{"compound": "metathesis reaction ZrH2Cl2 + BH3 → ZrH3Cl + BH2Cl in the gas phase", "method": "collision-limit rate theory on PW6B95-D3(BJ)//ωB97X-D3(BJ)", "remark": "not checked against measurements; no saddle was found, and the real rate may be far lower; the pair may be trapped as a complex", "base-10 logarithm of an upper limit to the limiting high-pressure rate constant k∞ in cm³ molecule⁻¹ s⁻¹ at 100 °C": -25.6, "base-10 logarithm of an upper limit to the limiting high-pressure rate constant k∞ in cm³ molecule⁻¹ s⁻¹ at 200 °C": -22.0, "base-10 logarithm of an upper limit to the limiting high-pressure rate constant k∞ in cm³ molecule⁻¹ s⁻¹ at 300 °C": -19.6, "base-10 logarithm of an upper limit to the limiting high-pressure rate constant k∞ in cm³ molecule⁻¹ s⁻¹ at 400 °C": -18.0}